Simulation summary

Calculations on MgGeO3 ilmenite with TASK yield a median energy of the optical transitions of 13.39 eV. With PBE0, we obtain for SbAsSSe2 (space group Cm) a median energy of the optical transitions of 3.580 eV. With HSE06, we obtain for Hg2Mg3Se3Te2 (space group Cm) a median energy of the optical transitions of 5.439 eV. With r2SCAN, we obtain for Yb2O2S (space group P-3m1, #164) a median energy of the optical transitions of 8.215 eV. Calculations on TiZrMg2O6 (space group R3, #146) with HSE06 yield a median energy of the optical transitions of 9.570 eV and an energy of mixing from MgTiO3 and MgZrO3 in the R3c structure of 13.94 meV/atom. Calculations on Al2MgGeN4 (space group Amm2, #38) with r2SCAN yield a median energy of the optical transitions of 8.502 eV. Calculations on CaTeMoO6 (space group P-42_1m, #113) with r2SCAN+rVV10 yield a median energy of the optical transitions of 7.298 eV. With PBEsol, we obtain for AgNaF2 (space group P6_3/mmc, #194) a median energy of the optical transitions of 8.286 eV. With DD-RSH-CAM, we obtain for Zn2Li4SiGeS8 (space group C2, #5) a median energy of the optical transitions of 8.570 eV. With r2SCAN, we obtain for Li2ZnSiS4 (space group C2) a median energy of the optical transitions of 7.455 eV. With HSE06, we obtain for Ga3In3PAs5 (space group R3, #146) a median energy of the optical transitions of 4.457 eV. Calculations on MgAlGaGeN4 (space group Ima2) with r2SCAN yield a median energy of the optical transitions of 8.103 eV and an energy of mixing from MgGa2GeN4 and MgAl2GeN4 in the Amm2 structure of 0.164 meV/atom. Calculations on In3Os (space group P4_2/mnm, #136) with rSCAN yield a median energy of the optical transitions of 3.106 eV. Calculations on CuCoC8N12 (space group Cmmm, #65) with r2SCAN+rVV10 (remark: not the ground state) yield a median energy of the optical transitions of 6.991 eV. With PBEsol, we obtain for Sc on the Ga site in wurtzite GaN (space group P6_3mc, #186) (1 in 18) a median energy of the optical transitions of 7.161 eV. With r2SCAN+rVV10, we obtain for Sr2Te3Se3 (space group Cm, #8) a median energy of the optical transitions of 3.030 eV and an energy of mixing from SrTe3 and SrSe3 in the P-421m structure of -43.95 meV/atom. Calculations on TiZrAg2Y2S8 (space group C2/m, #12) with PBEsol yield a median energy of the optical transitions of 2.475 eV and an energy of mixing from YAgZrS4 and YAgTiS4 in the Imma structure of 3.344 meV/atom. Calculations on Zn4HgSSe4 (space group F222, #22) with CAM-B3LYP yield a median energy of the optical transitions of 9.505 eV. With PBEsol, we obtain for Ru on the Si site in tetragonal SiS2 (space group I-42d, #122) (1 in 8) a median energy of the optical transitions of 4.847 eV. With MN15-L, we obtain for AlAgS2 (space group P3m1, #156) a median energy of the optical transitions of 6.800 eV. With Hartree-Fock, we obtain for Zn2Mg2CdO5 (space group C2, #5) a median energy of the optical transitions of 19.66 eV. With HLE17, we obtain for Ag3FrS2 (space group P-3m1, #164) a median energy of the optical transitions of 5.793 eV. Calculations on CdAg2SiS4 (space group Pmn2_1, #31) with OFR2 yield a median energy of the optical transitions of 5.673 eV. Calculations on HfSSe (space group P2_1/m, #11) with r2SCAN+D3(BJ) yield a median energy of the optical transitions of 4.327 eV.